First-principles data

Compound & Case & Method & Remark & Energy change on re-adsorption of the most loosely bound inhibitor molecule [eV] \\
\hline
methylated amorphous SiO$_{2}$ with 2.8 Si-CH$_{3}$/nm² and 1.4 OH/nm² (model of SiOCH) & full inhibitor layer of aniline (bound by aniline → C6H6N* + H*, opening a bond of the surface), A = 1.45 nm², θ = 4.1 molecules nm⁻² & rev-vdW-DF2//r2SCAN+rVV10 & r2SCAN+rVV10 missed its lab check on layers' densities and losses; one patch of a glass that a learned potential made; sensitive to the site; the layer with a gap isn't in its best packing; the slab may have a lower form; this layer may not form & -0.52 \\
OH-covered wurtzite CoO(0001) (5.7 bridging OH/nm²) as a model for the native oxide on Co & full inhibitor layer of butylphosphonic acid (bound by BuPO3H2 → PC4H10O3* + H*), A = 1.40 nm², θ = 2.8 molecules nm⁻² & rev-vdW-DF2//r2SCAN+rVV10 & r2SCAN+rVV10 missed its lab check on layers' densities and losses; some protons have moved; the layer with a gap isn't in its best packing; this method nearly closes the oxide's gap & -2.33 \\